Simulation summary

Al1 O4 Sc1 Sr1 [No. 62] by r²SCAN → enthalpy of formation -3.45 eV atom⁻¹
La4 O5 Se1 [No. 12] by GGA-PBE → enthalpy of formation -3.15 eV atom⁻¹
Ir1 Os1 Ta1 Zr1 [No. 47] by GGA-PBE → enthalpy of formation -0.57 eV atom⁻¹
B1 Ir1 Li1 [No. 194] by r²SCAN → enthalpy of formation -0.25 eV atom⁻¹
NaCuMnS2 [P3m1] by GGA-PBE → enthalpy of formation -0.69 eV atom⁻¹
Br2 Pb2 Po1 [No. 166] by rev-vdW-DF2 → enthalpy of formation -0.62 eV atom⁻¹
Al3 O6 V1 [No. 155] by GGA-PBE → enthalpy of formation -2.75 eV atom⁻¹
ZrTaTc2 [Fm-3m] by r²SCAN → enthalpy of formation -0.49 eV atom⁻¹
CsBa2CrTe5 [Amm2] by r2SCAN+rVV10 → enthalpy of formation -1.27 eV atom⁻¹
Be1 Ir1 Os1 Ta1 [No. 216] by r²SCAN → enthalpy of formation -0.51 eV atom⁻¹
Cl6 Cu1 Mn1 Rb2 [No. 12] by r2SCAN+U+rVV10 → enthalpy of formation -1.65 eV atom⁻¹
Co2 Li11 N7 [No. 5], ISPIN = 1 by r²SCAN → enthalpy of formation -0.33 eV atom⁻¹
zinc-blende AlP by r²SCAN → enthalpy of formation -0.75 eV atom⁻¹; vs measured: formation enthalpy -39.3 kcal/mol (298 K)
NdCrS3 [Pnma] by r²SCAN → enthalpy of formation -1.74 eV atom⁻¹
Au3 Ir1 Zn4 [No. 146] by r²SCAN → enthalpy of formation -0.19 eV atom⁻¹
F3 Na1 Ni1 [No. 62] by r2SCAN+rVV10 → enthalpy of formation -2.60 eV atom⁻¹
Be1 Mn2 Ni2 [No. 139] by r2SCAN+rVV10 → enthalpy of formation -0.27 eV atom⁻¹
CaLa2NiO6 [P21/c] by GGA-PBE → enthalpy of formation -2.52 eV atom⁻¹
Cr3 O6 V1 [No. 2] by r2SCAN+U → enthalpy of formation -2.40 eV atom⁻¹
As2 Ca1 Fe2 [No. 139] by r²SCAN → enthalpy of formation -0.58 eV atom⁻¹
In2 Na1 Sb1 [No. 19] by r²SCAN → enthalpy of formation -0.31 eV atom⁻¹
Br2 Cl1 Mo1 [No. 15] by r2SCAN+U+rVV10 → enthalpy of formation -0.94 eV atom⁻¹
Cl14 Li3 Ti3 [No. 1] by r2SCAN+rVV10 → enthalpy of formation -1.95 eV atom⁻¹
Na1 Ni1 O2 [No. 15] by HSE → enthalpy of formation -1.33 eV atom⁻¹
Cs2 O11 V4 [No. 12], ISPIN = 1 by r2SCAN+U → enthalpy of formation -2.37 eV atom⁻¹
B2 F7 Tl1 [No. 5] by r2SCAN0 → enthalpy of formation -2.99 eV atom⁻¹
Cs2 Hg1 Se4 Sn1 [No. 121] by r2SCAN+rVV10 → enthalpy of formation -0.90 eV atom⁻¹
F2 Mn5 Sb4 Sr2 [No. 115] by r²SCAN → enthalpy of formation -1.31 eV atom⁻¹
NbSn13 [P4/m] by r²SCAN → enthalpy of formation 0.10 eV atom⁻¹
Cu5 O8 Rh3 [No. 166] by r²SCAN → enthalpy of formation -0.78 eV atom⁻¹
Au1 K1 Te2 [No. 13] by HSEsol → enthalpy of formation -0.49 eV atom⁻¹
KCu3Te2 [C2/m] by GGA-PBE → enthalpy of formation -0.32 eV atom⁻¹